Simulation summary

Calculations on PtOF2 [Cmmm] with r2SCAN+rVV10 yield a calculated E_gap of 0.0 eV. With HSE06, we obtain for orthorhombic ordered Cs0.25K0.5Li0.25Ge0.5Si0.5 [Pnma] a calculated E_gap of 1.9 eV. Calculations on monoclinic As7O20Te [C2] (start: HSE06) with GW (G₀W₀@HSE06) yield a calculated E_gap of 2.2 eV. Calculations on tetragonal BaGeTe4Tl2 [P-421c] with HSE06 yield a calculated E_gap of 0.8 eV. Calculations on Cs2LiMgInSn3 [C2/m] with r²SCAN yield a calculated E_gap of 0.5 eV. With HSE06, we obtain for trigonal GaMgN5Sc2Zr [P3m1] a calculated E_gap of 1.9 eV. Calculations on tetragonal AlCo4Fe3 [P4/mbm] with r²SCAN yield a calculated E_gap of 0.0 eV. Calculations on tetragonal AuCd2S4Tl [I4/m] with HSE06 yield a calculated E_gap of 1.2 eV. Calculations on ZnGe(NH3)2(NH)S2 [R3] with HSE06 yield a calculated E_gap of 3.1 eV. With r²SCAN, we obtain for YTi3N5 [P63/mmc] a calculated E_gap of 0.6 eV. Calculations on monoclinic As3CrFe3 [C2/m] with r2SCAN+rVV10 yield a calculated E_gap of 0.0 eV. With HSE06, we obtain for orthorhombic CsFeMoO5 [Pna21] a calculated E_gap of 3.1 eV. Calculations on orthorhombic BaSb2Te4 [Pnma] with HSEsol yield a calculated E_gap of 0.8 eV. Calculations on tetragonal Mn2RhTi [P4mm] with r²SCAN yield a calculated E_gap of 0.0 eV. Calculations on monoclinic GaGe4NbRb12S18 [Cm] with HSE06 yield a calculated E_gap of 1.6 eV. Calculations on cubic Al2Ba3Ir2O12 [Pn-3m] with HSE06 yield a calculated E_gap of 1.2 eV.